Compound & Space group & Case & Method & Remark & Result \\
\hline
hydroxylated ($\bar{1}$11) face of monoclinic-phase HfO$_{2}$ bearing 2.3 terminal and 2.3 bridging OH groups per square nanometer & - & C atom (bonded to H, C and N; 2.6 Å above the adsorbate-free surface's top heavy atom) of intact adsorbed imidazole, coverage 0.76 per nm² & r²SCAN ΔSCF on r²SCAN+rVV10 geometries & not checked against measurements & core-level C 1s binding-energy shift (relative to C bonded to H, C and N in gaseous imidazole, 1.37 and 1.37 Å from its heavy neighbours) 0.39 eV; initial-state part of the C 1s shift (relative to C bonded to H, C and N in gaseous imidazole, 1.37 and 1.37 Å from its heavy neighbours) 1.53 eV; final-state (screening) part of the C 1s shift (relative to C bonded to H, C and N in gaseous imidazole, 1.37 and 1.37 Å from its heavy neighbours) -1.14 eV \\
phosphosilicate glass (PSG) with P:Si = 1:8 (Si$_{32}$P$_{4}$O$_{74}$ model) & - & reaction P-O + H2 → P-H + H-O of one molecule with one P-O bond, at one 1.59 Å bond picked as typical, with the attacked P bonded to 4 O, and the leaving O to 2 P at an angle of 133° to the bond & transition-state theory on r²SCAN+rVV10 & not checked against measurements; the glass is a bond-switching model; may be several orders of magnitude too high; the highest of 2 saddles; the H passes by way of another atom; a higher saddle may lie on the way; no tunnelling or back reaction & log10 of the rate constant in s⁻¹ from the pre-reaction complex at 25 °C -30.3; reaction rate per bond at 25 °C in equilibrium with a gas reservoir at 1 bar (log10 of the value in s⁻¹) -34.4 \\
gas-phase ion-pair formation e⁻ + BH2(OMe) → BH2⁺ + OCH3⁻ + e⁻ & - & - & ωB97M-V//ωB97X-D3(BJ) & not checked against measurements & thermochemical reaction threshold ΔE(0 K) 12.71 eV \\
TaN & P-6m2 & Cu migration by the vacancy mechanism, on N's site, paired with a vacancy of N & PBEsol on r²SCAN geometries & not checked against measurements; may not be converged with the cell's size & solute–vacancy binding energy (positive = attractive) 0.84 eV \\
RhSi & Pnma & (001) surface, outer planes as cut: Si/Rh/Rh/Si at depths of 0.0/0.9/1.5/2.5 Å, axes: 5.6 × 3.1 × 6.4 Å & r²SCAN+rVV10//rev-vdW-DF2 & not checked against measurements & surface energy γ 2.52 J m-2 \\
low-density a-InGaZnO$_{4}$ (ρ = 4.75 g/cm³) & - & Ga atom (bonded to 4 O; 2.51 Å from the defect) at interstitial H (charge +1; as a hydroxyl; nearest metals Ga at 2.5 Å, Ga at 2.5 Å, Zn at 2.6 Å, In at 2.9 Å and In at 3.2 Å) & DFT-r2SCAN & such values missed their lab check; a learned potential made the glass; the structure isn't a minimum in HSE06 & ⁷¹Ga quadrupole coupling C_Q (eQV_zz/h) 16.1 MHz; EFG asymmetry parameter η 0.62 \\
SiMe2(NMe2)2 adsorbed on Mo(110), with half a layer of O in threefold hollows (2×1) & - & coverage 0.89 per nm², intact & vdW-DF2 & not checked against measurements & adsorption energy, negative when adsorption is favourable -0.70 eV \\
amorphous In-Ga-Zn-O (In:Ga:Zn = 5:1:3) & - & O atom (bonded to 3 In at 2.11 to 2.16 Å), defect-free, quenched sample 2 & HSE06 on r²SCAN geometries & such values missed their lab check; a learned potential made the glass & ¹⁷O quadrupolar coupling constant C_Q 4.06 MHz \\